When MnFe6Co5 [Cmmm] is calculated with r2SCAN, the average QTAIM atomic volume of Mn is 11.3 Å3, the average QTAIM atomic volume of Fe is 11.2 Å3 and the average QTAIM atomic volume of Co is 12.0 Å3.
When orthorhombic Hf$_{3}$CBi$_{2}$ [#71] is calculated with r2SCAN+rVV10, the zz component of the C electric-field-gradient tensor in its principal axis system is -1.39 ×10²¹ V/m², the C quadrupolar asymmetry parameter η$_{Q}$ is 0.14, the zz component of the Bi electric-field-gradient tensor in its principal axis system is 43.4 ×10²¹ V/m², the Bi quadrupolar asymmetry parameter η$_{Q}$ is 0.29, the magnitude of e²qQ/h at the Bi site is 443 MHz and the highest pure quadrupole resonance frequency of bismuth is 73.4 MHz.
We ran r2SCAN on rhombohedral magnesium chromium tin selenide MgCr$_{2}$SnSe$_{6}$ [#146] and found that its ratio of bulk modulus to shear modulus is 1.89, its longitudinal sound velocity is 4.76 km s⁻¹, its v$_{t}$ is 2.65 km s⁻¹, its average acoustic velocity is 2.95 km s⁻¹, its Debye temperature T$_{D}$ is 313 K and its amorphous limit of the lattice thermal conductivity is 0.71 W/mK.
When tetragonal intermetallic Ni$_{12}$CuGa$_{3}$ [#123] is calculated with r2SCAN, the (ρλ)_max (worst transport axis) is 18.0 ×10⁻¹⁶ Ω m² and the transport spin polarisation is 35 %.